Relaxed structures from a DFT study of a Si dangling bond (backed by three C) near the interface of SiO2 on 4H-SiC(11-20)

They can include metastable forms and reference structures, such as a clean host or a free molecule. Learned potentials proposed many of the starting structures, and made any amorphous part.

A reaction's end (C80H5O57Si106, charge +1), relaxed in r2SCAN:
248
Lattice="10.6618 0 0 0 10.0772 0 0.455 0.5969 26.1351" pbc="T T T"
C 8.106 2.12 0.517
Si 2.807 0.164 0.618
C 2.827 2.085 0.583
C 6.422 9.525 0.611
Si 8.122 0.218 0.707
Si 4.574 5.195 0.713
C 4.555 7.084 0.656
C 10.053 7.228 0.736
Si 6.347 7.63 0.656
Si 1.023 2.641 0.768
Si 6.332 2.73 0.763
C 0.936 4.537 0.774
C 6.339 4.602 0.809
Si 9.924 5.359 0.777
C 1.089 9.52 0.752
Si 1.178 7.676 0.883
Si 9.024 2.736 2.13
Si 0.129 0.178 2.219
Si 5.451 0.157 2.156
Si 3.701 2.675 2.18
C 3.688 4.559 2.236
C 7.273 7.114 2.217
Si 3.722 7.719 2.246
Si 9.049 7.778 2.227
C 3.678 9.623 2.193
C 9.017 9.665 2.224
C 5.465 2.044 2.254
C 0.123 2.062 2.261
C 9.03 4.627 2.263
Si 1.915 5.169 2.282
Si 7.252 5.23 2.3
C 1.986 7.04 2.368
Si 2.804 0.174 3.743
C 2.798 2.066 3.738
C 8.137 2.094 3.717
C 6.36 9.622 3.722
Si 8.131 0.201 3.752
Si 1.016 2.687 3.79
Si 6.355 2.688 3.776
C 1.02 4.568 3.815
C 6.353 4.578 3.809
Si 4.581 5.206 3.775
Si 9.914 5.219 3.799
C 4.615 7.105 3.774
C 9.918 7.121 3.781
Si 1.039 7.726 3.818
Si 6.382 7.738 3.759
C 1.031 9.615 3.762
Si 0.137 0.174 5.303
Si 5.468 0.173 5.279
C 0.132 2.065 5.325
C 5.468 2.066 5.314
Si 3.689 2.689 5.287
Si 9.021 2.699 5.285
C 3.691 4.579 5.316
C 9.022 4.586 5.329
Si 1.917 5.209 5.332
Si 7.246 5.214 5.329
C 1.925 7.104 5.347
C 7.256 7.11 5.309
Si 3.703 7.73 5.304
Si 9.027 7.74 5.31
C 3.692 9.618 5.292
C 9.017 9.631 5.298
Si 2.803 0.173 6.832
Si 8.132 0.179 6.835
C 2.8 2.067 6.834
C 8.131 2.072 6.837
Si 6.354 2.692 6.849
Si 4.583 5.211 6.848
C 4.588 7.106 6.844
Si 6.363 7.733 6.838
C 6.355 9.621 6.832
Si 1.022 2.692 6.857
C 1.027 4.58 6.871
C 6.357 4.581 6.866
Si 9.914 5.215 6.855
C 9.917 7.112 6.853
Si 1.032 7.733 6.864
C 1.025 9.621 6.851
C 5.464 2.068 8.396
C 10.793 2.071 8.408
Si 3.687 2.69 8.37
Si 9.018 2.696 8.38
C 3.694 4.579 8.392
C 9.025 4.583 8.393
Si 1.919 5.212 8.399
Si 7.25 5.213 8.391
C 1.923 7.108 8.403
C 7.253 7.109 8.383
Si 3.698 7.729 8.372
Si 9.027 7.735 8.382
C 3.689 9.617 8.381
C 9.018 9.624 8.383
Si 5.465 10.251 8.372
Si 10.794 10.254 8.384
C 2.793 2.063 9.909
C 8.125 2.07 9.928
Si 1.018 2.695 9.945
Si 6.35 2.692 9.934
C 1.033 4.582 9.947
C 6.364 4.581 9.938
Si 4.589 5.208 9.922
Si 9.919 5.213 9.919
C 4.594 7.102 9.907
C 9.924 7.109 9.924
Si 1.033 7.734 9.927
Si 6.369 7.733 9.911
C 1.017 9.626 9.935
C 6.349 9.622 9.923
Si 2.795 10.248 9.912
Si 8.127 10.253 9.914
Si 3.676 2.685 11.43
C 7.28 7.109 11.45
Si 3.706 7.716 11.426
C 5.451 2.071 11.49
C 10.778 2.085 11.518
Si 9.007 2.696 11.461
C 3.7 4.567 11.468
C 9.038 4.584 11.461
Si 1.932 5.212 11.475
Si 7.26 5.211 11.462
C 1.932 7.107 11.469
Si 9.051 7.739 11.454
C 3.683 9.605 11.467
C 9.01 9.626 11.46
Si 5.451 10.258 11.455
Si 10.782 10.264 11.466
C 2.739 2.037 12.922
C 4.646 7.045 12.915
C 8.092 2.052 13.005
Si 6.341 2.696 13.038
C 6.381 4.578 13.027
Si 4.601 5.158 13.006
Si 9.948 5.234 12.972
C 9.952 7.117 13.007
Si 1.064 7.748 12.999
Si 6.393 7.739 12.96
C 0.999 9.622 13.016
C 6.314 9.631 12.996
Si 2.755 10.242 12.975
Si 8.096 10.233 12.991
Si 1.017 2.731 13.063
C 1.083 4.627 13.055
Si 3.588 2.601 14.424
Si 3.864 7.664 14.411
Si 8.976 2.739 14.454
C 9.038 4.62 14.489
Si 7.285 5.3 14.507
C 2.074 7.207 14.549
C 7.261 7.162 14.518
Si 9.021 7.702 14.529
C 3.744 9.53 14.47
C 8.995 9.557 14.484
Si 10.692 10.231 14.502
C 5.366 2.042 14.574
C 10.724 2.043 14.596
C 3.725 4.493 14.604
Si 1.99 5.303 14.603
Si 5.49 10.231 14.582
H 8.504 9.938 15.388
H 2.89 2.057 15.629
O 0.967 5.051 15.837
O 9.749 6.94 15.848
O 4.745 7.29 15.765
O 5.454 2.683 15.899
O 6.427 5.005 15.868
Si 10.019 5.312 15.925
O 0.615 9.51 15.871
O 3.066 9.506 15.866
O 6.199 9.47 15.853
O 8.455 2.343 15.975
O 0.346 2.418 16.011
Si 4.985 4.282 16.016
Si 6.303 7.818 15.995
Si 1.651 8.283 15.983
H 2.806 10.408 16.138
Si 9.685 2.802 16.963
O 9.606 4.426 17.227
O 4.339 4.619 17.438
O 1.607 7.549 17.382
O 6.951 7.472 17.438
O 9.689 2.058 18.357
Si 7.16 8.111 18.934
Si 4.535 4.289 19.008
Si 1.701 7.781 18.997
O 8.595 8.877 18.976
O 5.838 9.031 19.131
O 3.279 8.059 19.184
O 3.949 2.833 19.294
O 0.606 8.921 19.343
O 6.105 4.314 19.356
O 3.73 10.445 19.59
Si 9.309 2.111 19.93
O 3.742 5.354 19.899
O 1.385 6.473 19.89
Si 4.394 9.021 19.852
Si 9.813 9.207 20.017
O 7.756 2.452 20.142
O 7.198 7.074 20.16
Si 3.291 1.737 20.256
O 1.694 1.95 20.262
O 9.672 0.657 20.483
Si 6.864 3.69 20.65
O 10.169 3.202 20.746
Si 2.466 5.69 20.83
Si 0.989 2.95 21.323
O 7.734 4.853 21.332
O 1.77 4.363 21.401
O 9.72 8.383 21.389
O 4.567 8.633 21.404
Si 7.177 6.338 21.605
O 5.785 3.236 21.737
O 3.716 1.757 21.807
O 3.015 6.596 22.055
O 5.654 6.353 22.166
Si 4.409 7.362 22.398
Si 4.999 2.196 22.673
O 8.115 6.987 22.747
O 1.011 2.277 22.801
Si 8.99 8.342 22.828
O 5.909 0.916 22.979
O 7.995 9.572 23.126
Si 7.199 0.659 23.921
O 8.081 2.026 23.921
O 4.425 7.904 23.911
O 4.538 2.898 24.037
O 10.046 3.771 24.043
O 10.143 8.276 23.966
Si 0.859 3.125 24.171
O 2.226 4.014 24.337
O 7.595 4.563 24.429
Si 8.647 3.304 24.741
Si 3.642 3.668 25.121
Si 3.969 8.358 25.382
Si 10.309 8.983 25.404
O 6.479 10.472 25.377
O 4.32 5.098 25.526
Si 7.772 5.797 25.499
O 7.454 7.422 25.461
O 0.974 9.959 25.525
O 3.878 9.997 25.48
O 9.153 10.116 25.52
O 0.758 2.452 25.643
H 6.016 2.884 25.737
O 9.382 5.652 25.675
O 2.48 7.747 25.701
H 1.919 5.53 26.039

A reaction's end (C80H5O57Si106, charge +1), relaxed in r2SCAN:
248
Lattice="10.6618 0 0 0 10.0772 0 0.455 0.5969 26.1351" pbc="T T T"
C 8.103 2.121 0.516
Si 2.803 0.165 0.618
C 2.82 2.086 0.588
C 6.418 9.527 0.606
Si 8.119 0.219 0.705
Si 4.572 5.195 0.712
C 4.552 7.085 0.654
C 10.05 7.229 0.737
Si 6.343 7.631 0.654
Si 1.018 2.643 0.771
Si 6.33 2.732 0.762
C 0.933 4.539 0.776
C 6.337 4.603 0.809
Si 9.921 5.36 0.777
C 1.086 9.521 0.753
Si 1.175 7.677 0.883
Si 9.021 2.738 2.13
Si 0.126 0.18 2.219
Si 5.448 0.158 2.154
Si 3.698 2.677 2.182
C 3.685 4.56 2.235
C 7.27 7.116 2.216
Si 3.72 7.72 2.245
Si 9.046 7.779 2.227
C 3.675 9.624 2.192
C 9.014 9.666 2.223
C 5.462 2.046 2.253
C 0.118 2.063 2.263
C 9.027 4.628 2.263
Si 1.913 5.171 2.283
Si 7.249 5.232 2.3
C 1.983 7.041 2.368
Si 2.802 0.175 3.743
C 2.795 2.067 3.739
C 8.134 2.096 3.717
C 6.358 9.624 3.72
Si 8.128 0.203 3.751
Si 1.014 2.688 3.791
Si 6.352 2.69 3.776
C 1.018 4.57 3.815
C 6.35 4.58 3.808
Si 4.579 5.207 3.775
Si 9.911 5.221 3.799
C 4.612 7.107 3.772
C 9.916 7.123 3.78
Si 1.036 7.727 3.818
Si 6.38 7.74 3.757
C 1.028 9.617 3.762
Si 0.135 0.176 5.303
Si 5.466 0.175 5.278
C 0.13 2.066 5.326
C 5.466 2.067 5.313
Si 3.687 2.691 5.287
Si 9.019 2.701 5.285
C 3.69 4.581 5.315
C 9.021 4.588 5.328
Si 1.916 5.211 5.332
Si 7.244 5.216 5.328
C 1.924 7.106 5.346
C 7.254 7.112 5.307
Si 3.701 7.732 5.303
Si 9.025 7.742 5.309
C 3.691 9.62 5.291
C 9.015 9.633 5.297
Si 2.802 0.175 6.831
Si 8.13 0.18 6.834
C 2.799 2.069 6.834
C 8.129 2.074 6.837
Si 6.352 2.694 6.848
Si 4.582 5.213 6.847
C 4.587 7.108 6.842
Si 6.361 7.735 6.837
C 6.354 9.623 6.831
Si 1.022 2.694 6.857
C 1.026 4.582 6.871
C 6.356 4.583 6.864
Si 9.913 5.218 6.854
C 9.916 7.114 6.852
Si 1.031 7.735 6.863
C 1.023 9.623 6.851
C 5.463 2.07 8.395
C 10.792 2.072 8.408
Si 3.686 2.692 8.369
Si 9.016 2.698 8.378
C 3.693 4.581 8.391
C 9.024 4.586 8.392
Si 1.919 5.215 8.396
Si 7.249 5.216 8.389
C 1.922 7.111 8.402
C 7.253 7.111 8.381
Si 3.698 7.732 8.371
Si 9.027 7.737 8.38
C 3.688 9.62 8.379
C 9.017 9.626 8.381
Si 5.464 10.253 8.371
Si 10.794 10.256 8.386
C 2.793 2.065 9.908
C 8.124 2.072 9.927
Si 1.021 2.698 9.941
Si 6.348 2.694 9.932
C 1.033 4.585 9.945
C 6.364 4.583 9.936
Si 4.588 5.211 9.92
Si 9.919 5.218 9.915
C 4.593 7.104 9.904
C 9.925 7.112 9.922
Si 1.035 7.737 9.929
Si 6.368 7.735 9.909
C 1.017 9.629 9.938
C 6.349 9.625 9.921
Si 2.796 10.248 9.914
Si 8.126 10.254 9.913
Si 3.676 2.686 11.43
C 7.281 7.112 11.447
Si 3.71 7.72 11.43
C 5.451 2.072 11.487
C 10.775 2.086 11.518
Si 9.005 2.7 11.455
C 3.7 4.568 11.466
C 9.037 4.586 11.458
Si 1.937 5.221 11.468
Si 7.258 5.216 11.459
C 1.932 7.113 11.469
Si 9.051 7.743 11.451
C 3.682 9.609 11.462
C 9.01 9.63 11.459
Si 5.449 10.256 11.455
Si 10.786 10.261 11.474
C 2.743 2.038 12.922
C 4.651 7.043 12.911
C 8.092 2.054 13.003
Si 1.04 2.739 13.033
Si 6.331 2.694 13.04
C 6.383 4.577 13.024
Si 4.604 5.168 13.001
Si 9.951 5.242 12.96
C 9.955 7.121 13.003
Si 1.075 7.748 13.015
Si 6.388 7.746 12.957
C 1.002 9.629 13.026
C 6.31 9.636 12.997
Si 2.774 10.232 12.994
Si 8.088 10.231 12.987
C 1.085 4.63 13.053
Si 3.582 2.603 14.434
Si 8.962 2.749 14.437
Si 3.861 7.678 14.414
C 9.036 4.618 14.485
Si 7.277 5.314 14.497
C 7.27 7.169 14.513
Si 9.025 7.715 14.518
C 3.72 9.52 14.492
C 8.995 9.571 14.477
Si 10.708 10.203 14.528
C 5.36 2.041 14.576
C 10.711 2.045 14.57
C 3.733 4.502 14.598
Si 2.013 5.331 14.585
C 2.064 7.201 14.557
Si 5.452 10.219 14.589
H 8.494 9.93 15.383
H 2.868 2.102 15.633
O 4.766 7.261 15.748
O 0.961 4.932 15.823
O 9.752 6.938 15.839
O 3.06 9.481 15.821
O 6.205 9.47 15.848
O 5.472 2.694 15.892
O 6.448 5.002 15.87
Si 10 5.336 15.901
O 0.57 9.487 15.895
O 8.438 2.334 15.969
H 0.878 3.334 16.041
Si 4.995 4.288 16.009
Si 6.301 7.823 15.991
Si 1.788 8.408 15.988
O 0.331 2.488 16.065
Si 9.516 2.857 17.043
O 9.582 4.465 17.23
O 4.359 4.616 17.441
O 6.96 7.477 17.434
O 1.646 7.58 17.354
O 9.571 2.084 18.396
Si 7.173 8.109 18.932
Si 4.557 4.266 19.006
Si 1.738 7.771 18.961
O 8.616 8.864 18.98
O 5.865 9.042 19.143
O 3.315 8.033 19.199
O 3.937 2.824 19.284
O 6.131 4.246 19.35
O 0.635 8.895 19.357
O 3.73 10.432 19.592
O 1.419 6.44 19.83
O 3.791 5.337 19.913
Si 4.412 9.018 19.851
Si 9.286 2.089 20.008
Si 9.843 9.178 20.018
O 7.206 7.059 20.15
Si 3.287 1.724 20.246
O 1.689 1.948 20.254
O 7.739 2.401 20.27
O 9.712 0.634 20.484
Si 6.847 3.675 20.694
O 10.172 3.197 20.76
Si 2.489 5.688 20.805
Si 1.004 2.953 21.324
O 7.725 4.849 21.342
O 1.784 4.364 21.382
O 9.729 8.365 21.394
O 4.588 8.645 21.409
Si 7.173 6.34 21.604
O 3.707 1.749 21.8
O 5.741 3.272 21.77
O 3.015 6.609 22.03
O 5.652 6.357 22.164
Si 4.407 7.369 22.392
Si 4.977 2.19 22.681
O 8.109 6.989 22.747
O 1.022 2.285 22.802
Si 8.99 8.34 22.829
O 5.913 0.925 22.967
O 7.999 9.577 23.117
Si 7.2 0.662 23.914
O 8.082 2.028 23.917
O 4.415 7.901 23.909
O 10.043 3.772 24.04
O 10.139 8.274 23.97
O 4.511 2.865 24.055
Si 0.858 3.132 24.173
O 2.221 4.025 24.341
O 7.593 4.563 24.429
Si 8.645 3.305 24.741
Si 3.632 3.667 25.13
Si 3.964 8.358 25.38
Si 10.306 8.983 25.406
O 6.478 10.472 25.37
O 4.322 5.094 25.525
Si 7.77 5.798 25.499
O 7.451 7.423 25.459
O 0.971 9.961 25.525
O 3.874 9.997 25.479
O 9.15 10.118 25.518
O 0.756 2.455 25.644
H 6.014 2.886 25.735
O 9.38 5.653 25.675
O 2.476 7.748 25.701
H 1.916 5.532 26.04

A reaction's end (C80H5O57Si106, charge +1), relaxed in r2SCAN:
248
Lattice="10.6618 0 0 0 10.0772 0 0.455 0.5969 26.1351" pbc="T T T"
C 8.105 2.119 0.517
Si 2.805 0.163 0.615
C 2.828 2.084 0.581
C 6.42 9.524 0.611
Si 8.121 0.217 0.706
Si 4.573 5.195 0.714
C 4.554 7.084 0.657
C 10.051 7.227 0.736
Si 6.345 7.629 0.656
Si 1.023 2.64 0.765
Si 6.332 2.729 0.762
C 0.935 4.536 0.774
C 6.338 4.601 0.81
Si 9.923 5.358 0.777
C 1.087 9.519 0.751
Si 1.176 7.675 0.882
Si 9.023 2.735 2.129
Si 0.127 0.178 2.218
Si 5.449 0.156 2.155
Si 3.7 2.675 2.179
C 3.686 4.558 2.236
C 7.271 7.113 2.218
Si 3.72 7.719 2.245
Si 9.047 7.777 2.227
C 3.676 9.623 2.192
C 9.015 9.664 2.225
C 5.464 2.044 2.255
C 0.122 2.061 2.26
C 9.029 4.626 2.264
Si 1.913 5.169 2.281
Si 7.251 5.229 2.3
C 1.984 7.039 2.368
Si 2.802 0.173 3.741
C 2.796 2.065 3.739
C 8.136 2.093 3.718
C 6.358 9.621 3.722
Si 8.129 0.2 3.752
Si 1.014 2.686 3.789
Si 6.354 2.688 3.776
C 1.018 4.567 3.815
C 6.351 4.577 3.81
Si 4.579 5.205 3.775
Si 9.912 5.218 3.799
C 4.613 7.104 3.774
C 9.916 7.12 3.781
Si 1.037 7.725 3.817
Si 6.38 7.737 3.758
C 1.029 9.615 3.762
Si 0.135 0.173 5.302
Si 5.466 0.172 5.278
C 0.13 2.064 5.325
C 5.466 2.065 5.315
Si 3.687 2.688 5.286
Si 9.019 2.699 5.285
C 3.689 4.578 5.316
C 9.02 4.585 5.33
Si 1.915 5.208 5.332
Si 7.244 5.213 5.328
C 1.923 7.104 5.347
C 7.254 7.11 5.309
Si 3.701 7.729 5.302
Si 9.025 7.739 5.31
C 3.69 9.618 5.291
C 9.015 9.63 5.299
Si 2.8 0.171 6.83
Si 8.13 0.177 6.835
C 2.797 2.066 6.837
C 8.128 2.071 6.839
Si 6.352 2.691 6.849
Si 4.581 5.21 6.847
C 4.586 7.105 6.843
Si 6.361 7.732 6.838
C 6.353 9.62 6.832
Si 1.019 2.691 6.857
C 1.025 4.579 6.872
C 6.355 4.58 6.867
Si 9.912 5.215 6.855
C 9.915 7.111 6.854
Si 1.03 7.732 6.863
C 1.022 9.62 6.85
C 5.461 2.067 8.399
C 10.79 2.069 8.408
Si 3.684 2.69 8.369
Si 9.014 2.695 8.38
C 3.691 4.577 8.393
C 9.023 4.583 8.395
Si 1.916 5.212 8.398
Si 7.248 5.213 8.39
C 1.92 7.107 8.402
C 7.251 7.108 8.383
Si 3.696 7.728 8.371
Si 9.026 7.734 8.383
C 3.687 9.617 8.379
C 9.015 9.623 8.383
Si 5.463 10.249 8.372
Si 10.792 10.252 8.385
C 2.785 2.058 9.912
C 8.122 2.069 9.931
Si 1.01 2.695 9.945
Si 6.349 2.692 9.933
C 1.031 4.581 9.947
C 6.362 4.58 9.939
Si 4.588 5.209 9.918
Si 9.917 5.214 9.92
C 4.592 7.101 9.905
C 9.922 7.108 9.926
Si 1.032 7.733 9.928
Si 6.368 7.731 9.912
C 1.014 9.625 9.935
C 6.348 9.621 9.922
Si 2.791 10.24 9.911
Si 8.126 10.25 9.916
Si 3.677 2.687 11.413
C 7.28 7.109 11.45
Si 3.703 7.714 11.426
C 5.446 2.068 11.495
C 10.774 2.084 11.518
Si 9.002 2.697 11.463
C 3.697 4.564 11.469
C 9.036 4.583 11.464
Si 1.926 5.217 11.475
Si 7.262 5.214 11.461
C 1.929 7.108 11.467
Si 9.053 7.739 11.46
C 3.68 9.606 11.459
C 9.008 9.626 11.461
Si 5.447 10.249 11.454
Si 10.783 10.259 11.473
C 2.719 2.026 12.935
C 4.649 7.042 12.91
C 8.089 2.048 13.014
Si 6.35 2.696 13.034
C 6.382 4.575 13.028
Si 4.614 5.179 12.987
Si 9.945 5.238 12.977
C 9.953 7.119 13.014
Si 1.071 7.747 13.014
Si 6.391 7.738 12.962
C 0.999 9.624 13.017
C 6.309 9.632 12.995
Si 2.768 10.208 12.989
Si 8.09 10.225 12.993
Si 0.994 2.738 13.062
C 1.082 4.628 13.057
Si 3.672 2.702 14.257
Si 3.859 7.678 14.412
Si 8.979 2.736 14.461
C 9.04 4.614 14.492
Si 7.292 5.302 14.508
C 2.075 7.217 14.545
C 7.259 7.159 14.517
Si 9.021 7.703 14.542
C 3.723 9.521 14.484
C 8.986 9.559 14.48
Si 10.694 10.215 14.519
C 5.34 2.035 14.605
C 10.725 2.037 14.59
C 3.718 4.5 14.621
Si 1.969 5.348 14.603
Si 5.454 10.199 14.58
H 8.499 9.938 15.386
O 4.757 7.257 15.747
O 0.962 5.054 15.84
O 3.053 9.511 15.808
O 6.195 9.466 15.847
H 3.109 1.812 15.934
H 2.468 2.243 15.863
O 5.416 2.668 15.929
O 6.443 4.973 15.867
Si 10.013 5.318 15.936
O 9.706 6.927 15.866
O 0.564 9.481 15.878
O 8.476 2.334 15.985
O 0.371 2.432 15.999
Si 4.994 4.285 16.037
Si 6.296 7.816 15.995
Si 1.782 8.416 15.982
Si 9.706 2.799 16.97
O 9.614 4.418 17.234
O 4.335 4.626 17.447
O 6.943 7.472 17.439
O 1.661 7.607 17.357
O 9.724 2.049 18.358
Si 7.167 8.114 18.934
Si 4.542 4.284 19.018
Si 1.73 7.792 18.967
O 8.611 8.862 18.973
O 5.857 9.05 19.138
O 3.308 8.042 19.215
O 3.964 2.82 19.279
O 6.115 4.308 19.347
O 0.628 8.918 19.353
O 3.728 10.438 19.613
O 1.4 6.468 19.844
Si 9.323 2.102 19.929
O 3.753 5.336 19.919
Si 4.412 9.023 19.861
Si 9.832 9.196 20.013
O 7.77 2.451 20.123
O 7.192 7.073 20.157
Si 3.295 1.739 20.254
O 1.701 1.974 20.255
O 9.678 0.647 20.482
Si 6.879 3.686 20.64
O 10.169 3.199 20.749
Si 2.462 5.704 20.817
Si 0.994 2.966 21.322
O 7.74 4.854 21.326
O 1.756 4.387 21.404
O 9.723 8.376 21.389
O 4.603 8.641 21.415
Si 7.173 6.336 21.602
O 5.803 3.228 21.729
O 3.715 1.78 21.807
O 3.011 6.619 22.038
O 5.651 6.342 22.166
Si 4.413 7.363 22.394
Si 5.004 2.202 22.669
O 8.108 6.987 22.746
O 1.018 2.285 22.797
Si 8.988 8.34 22.824
O 5.904 0.917 22.981
O 7.995 9.571 23.125
Si 7.197 0.657 23.919
O 8.079 2.024 23.922
O 4.425 7.894 23.913
O 4.546 2.91 24.033
O 10.045 3.77 24.044
O 10.137 8.273 23.967
Si 0.861 3.127 24.169
O 2.227 4.016 24.339
O 7.593 4.561 24.43
Si 8.646 3.302 24.739
Si 3.644 3.67 25.119
Si 3.968 8.355 25.38
Si 10.306 8.98 25.402
O 6.478 10.47 25.377
O 4.319 5.1 25.529
Si 7.77 5.796 25.498
O 7.452 7.421 25.462
O 0.973 9.956 25.524
O 3.877 9.994 25.478
O 9.152 10.115 25.521
O 0.759 2.451 25.641
H 6.014 2.881 25.738
O 9.38 5.651 25.676
O 2.479 7.745 25.702
H 1.917 5.53 26.039

A reaction's end (C80H5O57Si106, charge +1), relaxed in r2SCAN:
248
Lattice="10.6618 0 0 0 10.0772 0 0.455 0.5969 26.1351" pbc="T T T"
C 8.106 2.118 0.516
Si 2.806 0.161 0.617
C 2.828 2.082 0.581
C 6.42 9.524 0.608
Si 8.121 0.216 0.705
Si 4.574 5.193 0.714
C 4.555 7.082 0.657
C 10.051 7.225 0.734
Si 6.346 7.628 0.656
Si 1.023 2.638 0.765
Si 6.332 2.728 0.763
C 0.936 4.534 0.773
C 6.339 4.6 0.809
Si 9.924 5.356 0.777
C 1.088 9.518 0.751
Si 1.176 7.673 0.881
Si 9.024 2.734 2.13
Si 0.127 0.176 2.218
Si 5.45 0.155 2.155
Si 3.701 2.673 2.18
C 3.687 4.557 2.236
C 7.271 7.112 2.217
Si 3.721 7.717 2.246
Si 9.048 7.775 2.227
C 3.676 9.621 2.192
C 9.015 9.663 2.223
C 5.465 2.042 2.254
C 0.122 2.06 2.259
C 9.029 4.625 2.263
Si 1.914 5.167 2.282
Si 7.251 5.228 2.301
C 1.984 7.037 2.367
Si 2.803 0.171 3.743
C 2.797 2.064 3.739
C 8.137 2.092 3.718
C 6.359 9.62 3.722
Si 8.13 0.199 3.752
Si 1.015 2.684 3.79
Si 6.354 2.686 3.778
C 1.019 4.566 3.815
C 6.351 4.576 3.81
Si 4.58 5.203 3.776
Si 9.912 5.217 3.8
C 4.613 7.103 3.773
C 9.916 7.119 3.78
Si 1.037 7.723 3.818
Si 6.381 7.736 3.759
C 1.029 9.613 3.761
Si 0.135 0.172 5.303
Si 5.466 0.171 5.279
C 0.131 2.063 5.325
C 5.467 2.064 5.316
Si 3.688 2.687 5.288
Si 9.02 2.697 5.287
C 3.69 4.577 5.317
C 9.021 4.584 5.329
Si 1.915 5.207 5.333
Si 7.245 5.212 5.33
C 1.923 7.103 5.347
C 7.255 7.109 5.309
Si 3.701 7.728 5.304
Si 9.025 7.738 5.311
C 3.691 9.617 5.292
C 9.015 9.629 5.298
Si 2.801 0.171 6.832
Si 8.13 0.176 6.836
C 2.799 2.065 6.837
C 8.129 2.07 6.839
Si 4.581 5.209 6.849
C 4.586 7.104 6.843
Si 6.361 7.731 6.839
C 6.353 9.62 6.832
Si 1.02 2.69 6.859
Si 6.352 2.69 6.852
C 1.025 4.578 6.872
C 6.355 4.579 6.867
Si 9.912 5.214 6.857
C 9.915 7.11 6.854
Si 1.03 7.731 6.864
C 1.023 9.619 6.851
C 5.462 2.066 8.402
C 10.791 2.069 8.409
Si 3.684 2.688 8.375
Si 9.016 2.694 8.382
C 3.692 4.577 8.394
C 9.024 4.582 8.395
Si 1.917 5.211 8.4
Si 7.248 5.212 8.391
C 1.921 7.106 8.402
C 7.251 7.107 8.383
Si 3.696 7.728 8.372
Si 9.027 7.733 8.384
C 3.687 9.616 8.38
C 9.016 9.622 8.383
Si 5.463 10.248 8.373
Si 10.793 10.252 8.387
C 2.79 2.061 9.915
C 8.123 2.068 9.932
Si 1.015 2.693 9.949
Si 6.349 2.691 9.938
C 1.031 4.58 9.949
C 6.361 4.578 9.939
Si 4.586 5.207 9.922
Si 9.918 5.212 9.921
C 4.592 7.1 9.905
C 9.923 7.107 9.926
Si 1.033 7.733 9.929
Si 6.367 7.73 9.912
C 1.015 9.625 9.936
C 6.348 9.62 9.922
Si 2.792 10.244 9.914
Si 8.127 10.25 9.916
Si 3.67 2.683 11.438
C 7.282 7.106 11.449
Si 3.703 7.716 11.426
C 5.446 2.068 11.504
C 10.776 2.083 11.522
Si 9.006 2.694 11.464
C 3.696 4.564 11.47
C 9.037 4.581 11.464
Si 1.928 5.215 11.477
Si 7.263 5.21 11.458
C 1.929 7.108 11.468
Si 9.053 7.738 11.46
C 3.68 9.607 11.463
C 9.009 9.625 11.461
Si 5.445 10.251 11.452
Si 10.785 10.26 11.474
C 2.74 2.038 12.937
C 4.65 7.039 12.906
C 8.085 2.048 13.012
Si 6.347 2.698 13.038
C 6.38 4.574 13.026
Si 4.604 5.17 12.99
Si 9.948 5.236 12.976
C 9.952 7.117 13.015
Si 1.071 7.749 13.013
Si 6.388 7.733 12.955
C 0.998 9.624 13.018
C 6.314 9.626 12.989
Si 2.763 10.227 12.992
Si 8.095 10.227 12.992
Si 1.012 2.728 13.069
C 1.082 4.625 13.059
Si 3.547 2.61 14.449
Si 3.853 7.672 14.401
Si 8.979 2.733 14.456
C 9.037 4.614 14.492
Si 7.297 5.304 14.49
C 2.072 7.213 14.543
C 7.258 7.162 14.519
Si 9.024 7.705 14.541
C 3.72 9.515 14.487
C 8.989 9.56 14.482
Si 10.7 10.22 14.522
C 5.34 2.017 14.57
C 10.721 2.04 14.598
C 3.72 4.509 14.602
Si 1.964 5.342 14.603
Si 5.45 10.181 14.555
H 8.502 9.941 15.388
H 2.902 2.114 15.686
O 4.761 7.228 15.742
O 0.957 5.059 15.843
O 3.078 9.477 15.823
O 6.43 4.959 15.851
Si 10.01 5.318 15.936
O 9.699 6.928 15.87
O 0.574 9.478 15.876
O 6.175 9.473 15.852
O 8.449 2.341 15.98
O 0.341 2.435 16.005
O 5.537 2.687 15.951
Si 4.918 4.463 16.011
Si 6.295 7.819 15.99
Si 1.787 8.411 15.979
H 5.258 2.077 16.655
Si 9.689 2.802 16.962
O 9.595 4.423 17.235
O 6.924 7.483 17.444
O 1.666 7.602 17.358
O 4.318 4.633 17.465
O 9.688 2.052 18.353
Si 7.152 8.135 18.935
Si 4.54 4.262 19.035
Si 1.729 7.783 18.963
O 8.599 8.876 18.973
O 5.84 9.08 19.131
O 4.059 2.744 19.213
O 3.317 7.997 19.225
O 6.111 4.334 19.354
O 0.628 8.914 19.352
O 3.649 10.401 19.617
O 1.386 6.464 19.843
Si 9.312 2.103 19.926
Si 4.395 9.014 19.863
O 3.694 5.239 19.955
Si 9.831 9.198 20.008
O 7.756 2.456 20.124
Si 3.303 1.742 20.229
O 1.729 2.074 20.224
O 7.167 7.098 20.16
O 9.684 0.651 20.476
Si 6.884 3.703 20.646
O 10.153 3.197 20.752
Si 2.424 5.706 20.842
Si 0.979 2.99 21.331
O 7.749 4.876 21.313
O 9.718 8.378 21.383
O 4.61 8.646 21.415
O 1.679 4.436 21.475
Si 7.167 6.351 21.601
O 5.81 3.254 21.739
O 3.735 1.797 21.775
O 3.007 6.637 22.03
O 5.643 6.34 22.161
Si 4.412 7.369 22.395
Si 5.011 2.212 22.664
O 8.099 7.001 22.745
O 1.021 2.275 22.79
Si 8.988 8.348 22.822
O 5.909 0.926 22.971
O 7.997 9.581 23.118
Si 7.198 0.663 23.917
O 8.079 2.029 23.919
O 4.426 7.897 23.913
O 4.54 2.905 24.029
O 10.049 3.764 24.038
O 10.138 8.276 23.962
Si 0.863 3.12 24.166
O 2.228 4.01 24.337
O 7.597 4.563 24.426
Si 8.649 3.304 24.741
Si 3.644 3.666 25.121
Si 3.968 8.354 25.383
Si 10.306 8.98 25.402
O 6.478 10.47 25.372
O 4.321 5.097 25.526
Si 7.772 5.795 25.5
O 7.454 7.42 25.461
O 0.973 9.955 25.523
O 3.877 9.993 25.478
O 9.152 10.116 25.518
O 0.76 2.447 25.639
H 6.015 2.883 25.736
O 9.382 5.647 25.674
O 2.479 7.744 25.7
H 1.918 5.528 26.038
